Simulation summary

Crystal; Case; Theory; Remark; Surface-normal component of the infrared intensity per cell [km/mol]
α-cristobalite SiO₂(101) slab bearing 4.9 single silanols (≡Si-OH) per square nanometer of surface; "band of the bend of CH bonded to two C and Hf (mixed with the C-C stretch of CH bonded to two C and Hf; the 3rd highest in wavenumber of 6 such; 4 modes per cell) at the reacting site after the step O-H* + HfCp2Me2 → O-Hf(C5H5)2Me* + CH4, 1.6 nm² cell"; r2SCAN+rVV10; "not checked against measurements; the product may have lower forms"; 8.1